Calculated properties

Calculations on the elementary step CH$_{3}$C(C)O* → O* + CH$_{3}$CC* on an Si-terminated MnP-type RhSi(011) slab (lattice setting b < a < c) carrying 15.2 preadsorbed Si per nm² (surface cell area 1.58 nm²) with rev-vdW-DF2 (remark: the barrier may be too high, as the path starts above the reactants' lowest state; the surface itself rearranges) yield a C–O distance in the transition state, breaking bond of 1.89 angstrom, a modulus of the imaginary harmonic frequency of the transition structure on a rigid slab of 358 1/cm, a transition-state net Bader charge of the adsorbate of -3.56 e and a ZPE difference between transition state and initial state of -0.07 eV.
With RPBE//rev-vdW-DF2, we obtain for the surface step BHOC(CH$_{3}$)(CHC(CH$_{3}$)(O))* → BOC(CH$_{3}$)(CHC(CH$_{3}$)(O))* + H* on the Mo(111) surface (remark: not checked against measurements) a reaction energy relative to isolated adsorbed species, without coadsorbate interactions of -0.13 eV.
With r2SCAN+rVV10 on r2SCAN geometries, we obtain for brittle cleavage parallel to the (101) crystallographic plane of tetragonal VAl$_{3}$ (vanadium trialuminide) (I4/mmm, No. 139) (tI8 D0₂₂, Al/Al termination, cut between layers 0.85 Å apart) (remark: not checked against measurements; r2SCAN probably overstates the clean faces' magnetism) a work of cleavage into two relaxed (1×1) surfaces of 4.59 J m⁻², an unrelaxed cleavage energy (total for both faces) of 4.65 J m⁻² and a maximum traction under rigid separation (estimated at the r2SCAN peak-traction opening) of 28.0 GPa.
Calculations on Sc at the Hf position (Sc$_{\mathrm{Hf}}$) in hafnon (hafnium orthosilicate) (charge +1, spin 1, about C1 symmetry, nucleus: O with 1 Si at 1.71 Å, 1 Sc at 2.29 Å and 1 Hf at 2.40 Å, with the most spin) with hybrid DFT (HSE06) (remark: a lower, rearranged state exists) yield a principal component of A(¹⁷O) with the smallest absolute value of 35.6 MHz, a principal component of A(¹⁷O) with the second-largest magnitude of 36.8 MHz, an oxygen-17 hyperfine interaction tensor eigenvalue farthest from zero of -143 MHz and a core-polarisation term of the isotropic ¹⁷O HFCC of 50.6 MHz.
Calculations on Al(CH$_{3}$CH(CH$_{2}$)CH$_{3}$)2I* → Al(CH$_{3}$CH(CH$_{2}$)CH$_{3}$)2* + I* on the Al-terminated Al$_{3}$Ti(110) surface with optB88-vdW//rev-vdW-DF2 (remark: the same calculation in rev-vdW-DF2 missed its lab check; no saddle, as the path falls straight to the products; further bonds break past the saddle) yield a ΔE$_{max}$ of the proposed path vs. adsorbed reactant of 0.01 eV.
Calculations on a neutral Bi atom on Ge's site in clean Ge(111)-(2×2) adatom reconstruction (1.66 nm² surface cell) with RPBE//r2SCAN+rVV10 (remark: r2SCAN+rVV10 missed its lab check) yield an E$_{seg}$ from the 6th atomic layer to the adatom site, negative = favorable of -1.53 eV, a segregation energy L6 → L1 (under adatom), negative = favourable of -1.08 eV, a segregation energy from the sixth atomic layer to the top atomic layer (a threefold site), negative if favourable of -1.30 eV, a ΔE$_{seg}$ from layer 6 to layer 2, negative when the atom prefers layer 2 of -0.70 eV and an E(layer 3) − E(layer 6) of -0.41 eV.
With r2SCAN (VASP), we obtain for selenium replacing carbon at the intrinsic stacking fault on the (111) plane in cubic C (carbon) (Fd$\bar{3}$m, No. 227) (charge state 0) a Bader charge on Se at the site closest to the fault plane of 1.0 e, a closest selenium–carbon contact at the position nearest the plane of the fault of 1.799 angstrom, an off-center displacement of Se at the site closest to the fault plane of 0.32 angstrom, a Bader charge on Se in the bulk-like region far from the fault of 1.0 e, a minimum Se–C distance far from the fault plane of 1.820 angstrom and an off-center displacement of Se far from the fault of 0.22 angstrom.
Calculations on Ir-site W at the [1$\bar{1}$0] symmetric tilt Σ3 (111) grain boundary in CsCl-type IrAl (one segregated atom for every 0.62 nm² of boundary) with DFT (r2SCAN) (remark: not checked against measurements; the fracture surfaces are metastable) yield an as-cleaved fracture-surface segregation energy relative to substitutional solute in bulk IrAl (negative = attractive) of 0.64 eV.
With RPBE on rescaled r2SCAN geometries, we obtain for a free-standing 0.23 nm thick (0001) film of Ti (P63/mmc) (1 atomic layer) (remark: not checked against measurements) an excess energy with respect to bulk at 0 K of 1.878 eV atom⁻¹ and an excess energy normalized by the nominal surface area at 0 K of 1.97 J m⁻².
With ωB97M-V/C-PCM//B3LYP-D4 with no outer waters, we obtain for the aqueous half-reaction [WO2F2(OH)(H2O)]⁻ + H⁺ + e⁻ ⇌ [WOF2(OH)2]⁻ + H2O (remark: the same calculation in ωB97M-V/SMD missed its lab check) a standard-state reduction potential referenced to SHE of -0.47 V.
With r2SCAN+rVV10//rev-vdW-DF2, we obtain for the surface reaction AlH(CH$_{3}$)$_{2}$(a) → AlH(CH$_{3}$)(a) + CH$_{3}$(a) on Al-terminated Al$_{3}$Ta(110) with Br preadsorbed at 7.2 atoms nm⁻² (surface cell area 1.4 nm²) (remark: the same calculation in rev-vdW-DF2 missed its lab check on clean surfaces' barriers; the surface itself rearranges; the layer rearranges into a lower form than its reference; the layer has a lower arrangement that the search missed; counts from the reactant's rearranged layer; the top may be too high, as its layer is in a higher form than the reactant's; may include a further rebuilding of the surface) an E$_{a}$ from the adsorbed reactant of 0.35 eV.
Calculations on AlH3I adsorbed on Al/Cu-terminated η2-CuAl(001) (axes b < c < a) with rev-vdW-DF2 (remark: this method missed its lab check) yield a formation energy (reference species: Al(s), HI(g), H$_{2}$(g)) of -2.71 eV.
Calculations on antipolar orthorhombic (Pbca) ZrO2 with N on 1.56% of the anion sites and H on 1.56% of the anion sites (Zr$_{32}$O$_{62}$NH cell at its equilibrium lattice parameters) with HSE06 on r2SCAN+rVV10 geometries (remark: not checked against measurements) yield a relative energy with respect to the ferroelectric Pca2_1 phase of -6.7 meV per formula unit.
Calculations on a single Ru adatom at a B step (with a triangular microfacet) of fcc Co(111) with transition-state theory on RPBE (remark: the same calculation in r2SCAN+rVV10 missed its lab check on barriers; the prefactor is assumed, and may be tenfold off) yield an exchange rate per path for step descent at 25 °C of 2e+09 s⁻¹, an exchange rate per path for step descent at 100 °C of 8e+09 s⁻¹, an exchange rate per path for step descent at 250 °C of 3.9e+10 s⁻¹ and an exchange rate per path for step descent at 400 °C of 9.4e+10 s⁻¹.
With r2SCAN+rVV10, we obtain for the reaction P-O + HBr → P-Br + H-O of one molecule with one P-O bond in phosphosilicate glass (P/Si molar ratio 0.125, simulated as Si$_{32}$P$_{4}$O$_{74}$) (for one 1.56 Å bond taken as typical, with O (linking 1 P and 1 Si at 127°) displaced from the attacked P (4-fold coordinated by O)) (remark: the glass is a bond-switching model; other bonds change too; the highest of 2 saddles; a higher saddle may lie on the way) a ZPE of the transition state minus that of the free gas and the empty glass of 0.08 eV.
Calculations on Sc on Al's site next to a vacancy of Al in wurtzite AlN (P63mc) (net spin 1 μB at charge -2 and 0 μB at charge -3, in a metastable form at charge -2) with hybrid DFT (HSE06) (remark: such values missed their lab check) yield a reorganization energy in charge state -2, from the optimized geometry of charge state -3 of 0.70 eV, a HR factor, q = -2, starting at the q = -3 geometry of 13, a 1D effective phonon energy ħΩ, charge -2, -2/-3 CCD of 44 meV, a reorganization energy in charge state -3, from the optimized geometry of charge state -2 of 0.85 eV, a HR factor, q = -3, starting at the q = -2 geometry of 16 and a 1D effective phonon energy ħΩ, charge -3, -2/-3 CCD of 47 meV.
Calculations on Mn_1 on clean ZrN(100) with RPBE (remark: the same calculation in r2SCAN+rVV10 missed its lab check on barriers; the program warned about an electronic state) yield a hopping barrier along the easiest diffusion direction of 0.458 eV.
With HSE06-D3//r2SCAN+rVV10, we obtain for N$_{2}$O adsorbed on germanium (100)-(2×1) with one OH and one H on every dimer, the OH groups lined up on the same side of the row (coverage 0.78 per nm², reacted: split into N2 (unbound) and O (on Ge), 1 N-O bond opened) (remark: not checked against measurements; other products may be lower) a ΔE$_{ads}$, reactive, from the gas phase (exothermic < 0) of -3.29 eV.
With LAK ΔSCF on r2SCAN geometries, we obtain for an O atom (neighbours Ga at 1.91 Å (which has 4 O), Ga at 1.98 Å (5 O), In at 2.27 Å (6 O), In at 2.40 Å (3 O); 2.51 Å from the defect) at an O vacancy with one H 2.6 Å away (charge -1; as H on metal; the missing O was bonded to 2 In and 1 Ga; the metals nearest to the vacant site are In at 1.4 Å, In at 1.9 Å, Ga at 2.2 Å, In at 3.4 Å and In at 3.4 Å) in a-InGaO (In:Ga = 2:1) (remark: not checked against measurements; a learned potential made the glass; metals trap two of the electrons, and in HSE06 such forms are almost never as stable as charge +1; without the cell's charged background, about 0.2 eV higher per unit of positive charge) an O 1s core-level shift (CLS) from the mean O binding energy in the pristine film of 0.28 eV.
With hybrid DFT (HSE06), we obtain for In vacancy with 2 added H atoms near the amorphous HfO$_{2}$/amorphous In$_{2}$O$_{3}$ interface (depth in a-In$_{2}$O$_{3}$ = 3.0 Å, relative to interface 1) (remark: one site in one model) a total spin magnetic moment (q = 0) of 1 Bohr magnetons and a maximum Hirshfeld spin moment on a single atom (O), charge state 0 of 0.69 Bohr magnetons.
Calculations on diffusion of interstitial Os in trigonal W$_{2}$C (tungsten semicarbide) (P$\bar{3}$1m, No. 162) with DFT (r2SCAN) yield a Bader charge on Os at the saddle point of -0.49 e, a local magnetic moment on Os in the transition state of 0 Bohr magnetons, a V$_{rel}$ (saddle point) of 16.0 Å³, a shortest Os-C interatomic distance at the saddle point of 2.23 angstrom and a shortest Os-W interatomic distance at the saddle point of 2.36 angstrom.
With rev-vdW-DF2, we obtain for the decomposition of surface-bound N$_{2}$H$_{4}$ to surface-bound NH$_{2}$NH and H on Ru(10$\bar{1}$5) with 8.9 coadsorbed NH per nm² (surface cell area 1.35 nm²) (remark: not checked against measurements) a reaction energy relative to isolated adsorbed species, without coadsorbate interactions of -0.11 eV.
Calculations on polar Pca2₁ Hf$_{0.5}$Zr$_{0.5}$O$_{2}$ with cation-site fractions of 6.25% La and 3.12% W (zero pressure, one Zr$_{15}$Hf$_{14}$La$_{2}$WO$_{64}$ SQS) with DFT (r2SCAN) (remark: not checked against measurements) yield a bulk modulus (Voigt–Reuss–Hill average) of 175 GPa and a polycrystalline shear modulus in the Hill approximation of 96 GPa.
Calculations on crystalline BP (F-43m) containing 3.12 Be_B impurities per hundred B sites (1.3×10²¹ cm⁻³) (periodic dopants in charge state q = 0, undoped lattice parameters from r2SCAN, w/o SOC) with TASK on r2SCAN geometries (remark: not checked against measurements) yield a calculated band gap of the pristine host of 1.479 eV.